DFT results

With rMS-RPBEl, we obtain for Re substituting for Mo in Mo2Ga2C (P63/mmc) (1 in 16) a density of states within about 0.4 eV of the Fermi level of 0.398 states/eV per atom. With MACE-MPA-0 (machine-learned potential), we obtain for Ag4Zn2Sn2S2Te5I (P1) (close pair) an interaction energy of the pair (negative for attraction) of -0.110 eV. With r²SCAN+SOC, we obtain for a (110)-oriented TiPt surface (P4/mmm) (5.9 Å thick film) a density of states within about 0.2 eV of the Fermi level of 1.515 states/eV per atom. With DFT (PBEsol), we obtain for the (001) surface of CuIn2Sb2 (P21/c) (8.4 Å film) (remark: doubtful) a density of states within about 0.2 eV of the Fermi level of 0.281 states/eV per atom. With N12, we obtain for CsRbPdH2 (Cmcm) a formation energy of -0.09 eV/atom. With optB88-vdW, we obtain for a (001)-oriented SrPt4Ga2 surface (P42/mnm) (8.0 Å thick film) (remark: doubtful: it includes the strain energy of another functional's geometry) a surface energy of 1.56 J/m2. Calculations on Na substituting for Ta (site 2 of 2) in 4Hb-TaSe2 (P63/mmc) (25% Na) with HISS yield a density of states within about 0.4 eV of the Fermi level of 0.449 states/eV per atom. With r²SCAN+rVV10, we obtain for Ta on the vanadium site (6-fold site) in ordered MoVS0.5Te3.5 (P3m1) (site fraction 1/6) a density of states within about 0.4 eV of the Fermi level of 0.345 states/eV per atom, a spin polarisation near the Fermi level of 23.01 %, a net spin moment of the cell of 6.142 μB and a largest spin moment on one atom of 1.524 μB. Calculations on P substituting for Te (site 1 of 7) in Cd8SeTe7 (P3m1) (1 in 21) with PET-OMat-S+D3(BJ) (machine-learned potential) yield a substitution energy of 1.12 eV. Calculations on Ta3Nb2 (I4/mmm) with r²SCAN+SOC yield a density of states within about 0.4 eV of the Fermi level of 1.336 states/eV per atom. Calculations on Fe on a lattice site in alpha-titanium (P63/mmc) (site fraction 1/36) with SevenNet-l3i5 (machine-learned potential) yield a substitution energy of -0.20 eV. With DFT (r2SCAN), we obtain for a (100)-oriented Zr2N2O surface (I4/mmm) (10.0 Å thick film) a surface energy of 1.14 J/m2. Calculations on S on the O site (site 2 of 5) in Y2VO5 (C2/c) (site fraction 1/20) with r²SCAN+D3(BJ) yield a substitution energy of 2.89 eV. Calculations on a (101)-oriented Hf2Au3 surface (P4/nmm) (10.2 Å thick film) with r²SCAN+D3(BJ) yield a density of states within about 0.2 eV of the Fermi level of 0.565 states/eV per atom. With hybrid DFT (HSE06), we obtain for a film with its surfaces parallel to the (100) planes of Pt2Pd3Zn2 (thickness ≈ 13 Å, indices referred to the ordered cell, Ni substituted for the outermost Pd) a net magnetic moment of 0.10 μB/atom. With hybrid DFT (HSE06), we obtain for Na2AuCoO4 (Amm2) (remark: not the ground state) a net magnetic moment of 0.25 μB/atom. With MACE-MPA-0 (machine-learned potential), we obtain for Dy3PdIn5 (P-62m) a bulk modulus of 61 GPa. Calculations on Mn on the Ti site (next to 6 Pt, 4 Ti and 2 Zn) in Ti3Pt2Zn (Pmma) (site fraction 1/12) with r²SCAN+rVV10 (remark: doubtful) yield a density of states within about 0.4 eV of the Fermi level of 0.657 states/eV per atom, a spin polarisation near the Fermi level of 10.15 %, a net spin moment of the cell of 9.379 μB and a largest spin moment on one atom of 3.919 μB. With SOGGA11-X, we obtain for a neutral missing Pb atom (site 1 of 6) in Pb6SnSe4Te3 (Cm) (42 atoms/cell) a calculated widest gap near the Fermi level of 1.075 eV. Calculations on Ti2PtAgAl2 (P-6m2) with DFT (PBEsol) yield an elastic constant C33 of 195.6 GPa, an elastic constant C44 of 38.32 GPa, a Poisson's ratio (Hill average) of 0.332, a longitudinal speed of sound in a polycrystal of 5.245 km/s, a transverse speed of sound in a polycrystal of 2.631 km/s and an elastic Debye temperature of 352.3 K. Calculations on Mg4Al7Ge (C2) (middle pair) with hybrid DFT (HSE06) yield a density of states within about 0.4 eV of the Fermi level of 0.378 states/eV per atom. With PET-MAD-S 1.6 (machine-learned potential), we obtain for Sc4Rh2Ga (R-3m) (remark: without LO-TO splitting) a highest zone-center phonon frequency of 256 cm-1. With MS1, we obtain for a (100)-oriented PdAu surface (Pmma) (4.7 Å thick film) (remark: doubtful: it includes the strain energy of another functional's geometry) a surface energy of 1.18 J/m2. Calculations on a neutral missing Ru atom (next to 1 Ag, 9 Al and 4 Ru) in Ru2NiAgAl6 (Amm2) (pure-element reservoirs, 30-atom supercell) with PET-OMat-S (machine-learned potential) yield a formation energy of 1.90 eV. Calculations on rock-salt titanium mononitride (Fm-3m) with optB88-vdW yield a density of states within about 0.4 eV of the Fermi level of 0.422 states/eV per atom. With r²SCAN+rVV10, we obtain for Mn on the Ti site in LiNbO3-type zinc metatitanate (site fraction 1/8) a net spin moment of the cell of 3 μB and a largest spin moment on one atom of 2.601 μB. With DFT (r2SCAN), we obtain for SrPbCuO3 (C2/c) a density of states within about 0.4 eV of the Fermi level of 0.144 states/eV per atom. Calculations on Te substituting for As (site 1 of 5) in In7AlAs5Sb3 (Pm) (1 in 10) with DFT (r2SCAN) (remark: doubtful) yield a substitution energy of 0.39 eV. With TM, we obtain for the (001) surface of YS2 (yttrium disulfide) (P21/c) (15.4 Å thick film) an ionization energy of 5.20 eV. With DFT-LDA, we obtain for a (100)-oriented Ga3N2P surface (Imm2) (5.1 Å thick film) (remark: doubtful: it includes the strain energy of another functional's geometry) a surface energy of 1.38 J/m2. With DFT (r2SCAN), we obtain for a neutral missing Ti atom in TiMnO4 (P2/c) (pure-element reservoirs, 24-atom supercell) (remark: not the ground state) a formation energy of 13.92 eV. With TPSS, we obtain for neutral antisite As on the Ga sublattice (site 1 of 6) in InGa6P2As5 (Cm) (pure-element reservoirs, 28-atom supercell) (remark: doubtful: it includes the strain energy of another functional's geometry) a formation energy of 2.28 eV.